Computed values

Si0.5Ti0.5O1.71N0.19/4H-SiC by r²SCAN with hybrid band edges (remark: a learned potential made the glass) => valence band offset of 4H-SiC with respect to Si0.5Ti0.5O1.71N0.19 1.768 eV
largely disordered LuNi gate electrode on zirconia, with 7 O/nm² at the interface by r²SCAN with HSE06 band edges (remark: a learned potential made the glass; doubtful) => p-SBH 4.347 eV
beryllium oxide/4H-SiC by r²SCAN with hybrid band edges (remark: a learned potential made the glass) => valence band offset of 4H-SiC with respect to BeO 2.665 eV
Co3Ti on amorphous Al2O3 by r²SCAN with HSE06 band edges (remark: a learned potential made the glass; doubtful) => p-SBH 4.169 eV
largely disordered CdTi gate electrode on zirconia, with 7 O/nm² at the interface by r²SCAN with HSE06 band edges (remark: a learned potential made the glass; doubtful) => p-SBH 4.149 eV
Ir3Ag gate electrode on silica by r²SCAN with HSE06 band edges (remark: a learned potential made the glass; doubtful) => p-SBH 5.052 eV
amorphous Si3N4 on 4H-SiC by r²SCAN with hybrid band edges (remark: a learned potential made the glass) => valence band offset of 4H-SiC with respect to Si3N4 0.378 eV; vs expt.: the interface of SiC with Si3N4: valence band offset = 0.6 eV (SiC's edge is the higher, film, 6H-SiC (0001) with graphene interlayer, XPS)
Fm-3m Rh(110) on I-43d Bi4Si3O12(110) by r²SCAN+rVV10 with HSE06 band edges (remark: this method failed a lab check: a barrier's change between two metals on one substrate) => p-SBH 2.52 eV
amorphous Mg0.8B0.2O1.1 on GaN by r²SCAN with hybrid band edges (remark: a learned potential made the glass) => valence band offset of GaN with respect to Mg0.8B0.2O1.1 1.698 eV
Hf3Sc gate electrode on alumina by r²SCAN with HSE06 band edges (remark: a learned potential made the glass; doubtful) => p-SBH 4.68 eV
crystalline WAlC2 gate electrode on hafnium oxide by r²SCAN with HSE06 band edges (remark: a learned potential made the glass; doubtful) => p-SBH 3.773 eV
single-layer bismuth selenide contacted by molybdenum disilicide (110) by r²SCAN+rVV10 with HSE06 band edges (remark: the sheet didn't stay whole; this method failed a lab check: a barrier's change between two contacts, against spectra) => p-SBH 1.695 eV
Ta2Ti2O9/4H-SiC by r²SCAN with hybrid band edges (remark: a learned potential made the glass) => valence band offset of 4H-SiC with respect to Ta2Ti2O9 2.076 eV
largely disordered Zr3Rh on amorphous Al2O3 with 2 O/nm² between them by r²SCAN with HSE06 band edges (remark: a learned potential made the glass; doubtful) => p-SBH 4.967 eV
largely disordered lead gate electrode on zirconia, with 7 O/nm² at the interface by r²SCAN with HSE06 band edges (remark: a learned potential made the glass; doubtful) => p-SBH 3.113 eV
Ga2Zr2O7/gallium nitride by r²SCAN with hybrid band edges (remark: a learned potential made the glass) => valence band offset of GaN with respect to Ga2Zr2O7 1.136 eV